Computed values

Within B3LYP-D4/C-PCM with no outer waters, the aqueous [In(CN)(H2O)6]²⁺ ion (pentagonal bipyramidal, singlet, ligand bound by 1 C; ligand, in any protonation state: cyanide) is found to have an In–C(ligand) bond length of 2.174 angstrom, a shortest indium–water bond length of 2.200 angstrom and an In–H2O bond length (max) of 2.364 angstrom.
The reaction Si-Si + NH3 → Si-NH2 + H-Si of one molecule with one Si-Si bond in amorphous SiOₓ with x = 1.5 (modelled as Si44O66) (lowest found in a search over such bonds) was studied in r²SCAN on r²SCAN+rVV10 geometries (remark: the same calculation in r2SCAN+rVV10 missed its lab check on reaction energies; the glass is a bond-switching model), where its energy change on reaction, starting from the free gas and the gas-free glass (negative when favoured) equals -1.42 eV.
Within DD-r²SCAN, a Cu-on-Si substitution in 4H-SiC [P63mc] (in its lowest form at each charge) (remark: not checked against measurements) is found to have a (−/2−) charge transition level above the VBM of 2.15 eV, a pressure coefficient of the (-1/-2) charge transition level with respect to the valence band edge of 6 meV/GPa and a pressure coefficient of the depth of the (-1/-2) charge transition level below the conduction band edge of -3 meV/GPa.
Within LAK on r²SCAN geometries, an O vacancy (charge +1; the missing O was bonded to 2 In, 1 Ga and 1 Zn; nearest metals Zn at 1.9 Å, In at 2.2 Å, Ga at 2.4 Å, In at 2.6 Å and Zn at 3.1 Å) in In-Ga-Zn oxide (amorphous, 2:1:2 metal atomic ratio) (remark: not checked against measurements; a learned potential made the glass; it may ionize in a larger cell; this form is never the stable one in HSE06) is found to have an RMS field spread σB of the whole In, Ga and H EPR hyperfine pattern about its center of gravity of 56.3 mT, a root-mean-square width of the entire electron spin resonance spectrum arising from indium, gallium and hydrogen hyperfine interactions (neglecting the nucleus that broadens it most) of 31.2 mT and a participation ratio P of the spin distribution (~160-atom cell, whole cell = 1) of 0.074.
the gas-phase reaction Mg(SiMe3)Cl → MgCl + SiMe3 was studied in ωB97M(2)//PBE0-D3(BJ) (remark: not checked against measurements), where its bond dissociation enthalpy (BDE) at 298 K equals 228.2 kJ/mol.
An O atom (bonded to 2 Ga and 1 Zn; 3.04 Å from the defect) at an O vacancy (charge +2; the missing O was bonded to 1 In, 1 Ga and 2 Zn; nearest metals Zn at 2.4 Å, In at 2.4 Å, Zn at 2.6 Å, Ga at 2.8 Å and Ga at 3.6 Å) in In-Ga-Zn oxide (amorphous, 1:1:2 metal atomic ratio) was studied in LAK on r²SCAN geometries (remark: such values missed their lab check; a learned potential made the glass; includes a lasting rearrangement of the glass), where its C_Q(¹⁷O) equals 5.14 MHz.
Within transition-state theory on HSE06-D3(BJ)//r²SCAN+rVV10, tris(acetylacetonato)ruthenium adsorbed on a full inhibitor layer of bis(dimethylamino)dimethylsilane (bound by SiMe2(NMe2)2 + H* → SiC4H12N* + C2H7N; 0.7 per nm²) on methylated amorphous SiO2 with 2.8 × 10¹⁴ Si-CH3/cm² and 1.4 × 10¹⁴ OH/cm² (SiOCH model) (1.45 nm² cell, gas at 10 Pa) (remark: not checked against measurements; crowded by its periodic images; one patch of a glass that a learned potential made; the slab may have a lower form; with estimated vibrations) is found to have a log10 of the equilibrium fractional coverage by the intact molecule at 250 °C, ignoring reactions of -5.1.
the gas-phase abstraction Ir(MeCp)(chd) + CH3 → Ir(cyclo[CH2CHCHCHCHCH])(MeCp) + CH4 (chd: 1,3-cyclohexadiene) was studied in transition-state theory with Eckart tunneling on PW6B95-D3(BJ)//ωB97X-D3(BJ) (remark: not checked against measurements), where its log10 of the high-pressure-limit rate constant (cm³ molecule⁻¹ s⁻¹) at 100 °C equals -16.5, its log10 of the high-pressure-limit rate constant (cm³ molecule⁻¹ s⁻¹) at 200 °C equals -15.9, its log10 of the high-pressure-limit rate constant (cm³ molecule⁻¹ s⁻¹) at 300 °C equals -15.5 and its log10 of the high-pressure-limit rate constant (cm³ molecule⁻¹ s⁻¹) at 400 °C equals -15.1.
Within transition-state theory on r²SCAN+rVV10, the reaction [C4H9N]H* + Ru(EtCp)2 → [C4H9N]Ru(EtCp)* + EtCpH (Ru(EtCp)2 = bis(ethylcyclopentadienyl)ruthenium) at a full inhibitor layer of butylamine (bound by BuNH2 → C4H10N* + ½ H2; 2.5 per nm²) on Ru (0001), bare (1.57 nm² cell, gas at 10 Pa) (remark: not checked against measurements; an unconfirmed saddle; the product can fall back, so it assumes a further step that takes 1 s; the separated products may be too high; with estimated vibrations) is found to have a log10 of the net rate per site in s⁻¹ at 150 °C, for this reaction in the absence of competing ones of -24.6, a log10 of the net rate per site in s⁻¹ at 250 °C, for this reaction in the absence of competing ones of -20.9 and a log10 of the net rate per site in s⁻¹ at 350 °C, for this reaction in the absence of competing ones of -17.3.
the aqueous cleavage of the Si-O bond of Si(CH2NH2)(OH)2-OSiH3 (a cluster model of a low-k film or a silane's monolayer) by HF2⁻ (3 further explicit waters, etchant at 1 mol/L, associative path) was studied in ωB97M-V/SMD//B3LYP-D4 (remark: this method missed its lab check), where its gas-phase electronic contribution to ΔG‡ at 25 °C equals 10.4 kJ/mol, its ΔΔG‡_solv (continuum model, 25 °C) equals 34.5 kJ/mol, its ZPE part of the Gibbs barrier (25 °C) equals -3.2 kJ/mol, its ΔH‡_thermal (25 °C, excl. ZPE) equals -3.8 kJ/mol and its activation entropy term −TΔS‡ at 25 °C equals 10.9 kJ/mol.
Within LAK on r²SCAN geometries, an H atom (neighbours In at 1.80 Å (which has 4 O); nearest O at 2.47 and 2.69 Å) at interstitial H (charge -1; as H on metal; nearest metals In at 1.8 Å, Zn at 2.3 Å, Zn at 2.7 Å, Zn at 2.9 Å and Zn at 3.0 Å) in non-crystalline In-Zn oxide of metal composition In:Zn = 1:1 (remark: such values missed their lab check, which had only other elements; a learned potential made the glass; usually not the lowest form at this charge; includes a lasting rearrangement of the glass) is found to have a C_Q(²H) of 0.052 MHz and a ηQ of 0.01.
One N2 molecule in hydrogenated amorphous silicon carbonitride (SiCN:H) with 39% H (modelled as Si36N22C28H54) (at one cell's lowest site, centred 2.2 Å from the nearest atom of the undisturbed glass, closest contact N to H 2.47 Å, at rest) was studied in r²SCAN+rVV10 (remark: the glass is a bond-switching model), where its total Bader charge of the molecule equals -0.04 e, its molecular bond distance d_mol equals 1.112 angstrom, its maximum displacement magnitude among the glass matrix atoms equals 0.47 angstrom and its host strain energy equals 0.05 eV.
Within B2GP-PLYP-D3(BJ)//ωB97X-D3(BJ), the gas-phase dissociative electron attachment e⁻ + APTES → CH3CH2OSi(OCH2CH3)CH2CH2CH2NH2 + OEt⁻ (parent molecule: (3-aminopropyl)triethoxysilane) (remark: not checked against measurements) is found to have a thermochemical threshold Eth(0 K) of 3.56 eV.
Within r²SCAN-D4//PBE0-D3(BJ), the gas-phase reaction InH2(OMe) → InH(OMe) + H (remark: not checked against measurements) is found to have a bond dissociation enthalpy (BDE) at 298 K of 278.4 kJ/mol.
Within HSE06 ΔSCF on r²SCAN+rVV10 geometries, an N atom (in C8H24N4Ta; bonded to 2 C and Ta, and to Ga of the surface) of the adsorbed product of the step Ta(NMe2)5 → Ta(NMe2)4* + NMe2* on clean amorphous InGaZnO4 surface (coverage 0.86 per nm²) (remark: not checked against measurements; one small patch, and a learned potential made the glass; the product may have lower forms) is found to have a core-level N 1s binding-energy shift (relative to N bonded to 2 C and Ta in gaseous Ta(NMe2)5, the mean over its unlike such atoms) of 1.55 eV.
Within PBE0-D3(BJ)//ωB97X-D3(BJ), the gas-phase reaction SiCl(CH3)3 + cyclo[NHSiH2NHSiH2] → Si(CH3)3(NHSiH2NHSiH2Cl) (second reactant: a molecular model of a silazane ring of two Si; surface modeled: silicon nitride) (remark: not checked against measurements; a structure keeps a stray imaginary mode) is found to have a H(products) − H(reactants) at 298 K of -96.4 kJ/mol.
Within PBEsol, the Ru adatom on Ru/Si-terminated Pnma Ru2Si(010) (ideal cut) (remark: not checked against measurements; its lowest form is Ru on Si's site plus Si adatom; this ideal face wouldn't be stable in equilibrium) is found to have an E_form^eff (T = 300 °C, vs. bulk crystal at exact stoichiometry) of 1.30 eV.
Within transition-state theory on PBEsol, a single Mo adatom at a close-packed step, with Co in every second site of its edge, of Mo(110) (remark: the same calculation in r2SCAN+rVV10 missed its lab check on barriers; the added element's arrangement is assumed) is found to have a per-path rate constant for adatom hopping on the terrace at 25 °C of 3.2 s⁻¹, a per-path rate constant for adatom hopping on the terrace at 100 °C of 750 s⁻¹, a per-path rate constant for adatom hopping on the terrace at 250 °C of 390000 s⁻¹ and a per-path rate constant for adatom hopping on the terrace at 400 °C of 1.2e+07 s⁻¹.
Within r²SCAN-D4//ωB97X-D3(BJ), the gas-phase ion-pair formation e⁻ + Ga(MeCp)Me2 → Ga(MeCp)Me⁺ + CH3⁻ + e⁻ (remark: not checked against measurements) is found to have a thermochemical threshold Eth(0 K) of 8.38 eV.
Within r²SCAN+rVV10, an uncharged 180° domain wall in an SnS-type monolayer of SnTe (at +2% strain along the armchair axis with the other axis held, started on a row with an upper metal, two walls per 10 cells) (remark: not checked against measurements; the wall may be at a saddle, and functionals differ widely) is found to have a domain wall energy (negative if stripe domains are favored) of 30.62 meV/Å, a wall width (from the steepest gradient between rows) of 12.50 Å and a maximum polar displacement between domain walls normalized to the single-domain value of 0.91.
Within PBEsol on HSE06 geometries, the Al–vacancy pair in Si-I (charge 0, spin 1/2, about C2h symmetry, nucleus: Si with 4 Si at 2.36 to 2.39 Å, 4.0 Å from the atom with the most spin, mean of 2 alike) (remark: sensitive to the k-mesh) is found to have a site spin magnetisation (Voronoi-cell integration) of 0.011 electrons.
the reaction SiBrI2* → SiI2* + Br* on Si/Ti-terminated C54-TiSi2(131) (axes a < b < c) was studied in rev-vdW-DF2, where its Br-Si separation at the saddle point for the dissociating bond equals 2.88 angstrom, its magnitude of the imaginary frequency at the transition state in the rigid-slab approximation equals 66 cm-1, its net QTAIM charge on the adsorbate in the transition state equals -0.84 e and its zero-point energy correction to the forward activation energy equals -0.01 eV.
Within PBEsol, Co [P63/mmc] is found to have an energy of cohesion of 5.82 eV atom⁻¹. When Co (hcp, P63/mmc) is measured, the cohesive energy is 4.39 eV per atom.
cubic zinc-blende Al0.83Sc0.17N with 2.08% of the cations substituted by In (stress-free, one quasi-random Al39Sc8InN48 cell) was studied in r²SCAN+rVV10, where its unit-cell volume per cation site equals 22.19 Å3.